Computed values

A neutral In monovacancy (V_In) (10-fold site) in In9Zr2 (P-3) (33-atom simulation cell, In-rich chemical potentials) was studied in DFT-PBEsol, where its ΔEf equals 0.36 eV.

A neutral Ge-on-Ni antisite in Ni2HfGe2 (I4/mmm) (25-atom cell) was studied in AM05, where its N(E) within ~0.4 eV of EF equals 0.414 states/eV per atom.

Within DFT (LDA), a (100) slab of Zn5Ag2Rh (I4/mmm) (9.8 Å thin film) is found to have a N(E) within ~0.2 eV of EF of 0.265 states/eV per atom.

Within PBEsol+DMFT, a (110) slab of FeMnTi2 (P4/mmm) (4.1 Å thin film) is found to have a maximum long-time d-shell magnetic moment in the paramagnetic phase of 1.530 Bohr magnetons, a max. instantaneous d moment of 2.439 Bohr magnetons and a quasiparticle mass enhancement of 2.215.

Within DFT-HSE06, the (100) surface of HgZn2S2Te (Imm2) (4.0 Å film) is found to have a calculated band gap Eg of 2.97 eV.

Ca2SrAs2P (Amm2) was studied in DFT (LDA) (remark: doubtful: it includes the strain energy of another functional's geometry), where its ΔHf equals -1.17 eV/atom.

RuW4Ta5 (P4/mmm) was studied in r2SCAN+rVV10, where its V/N equals 16.5 Å³ per atom.

Within DFT-PBEsol, AlIrO4 (P21/c) is found to have a V/N of 9.8 Å³ per atom.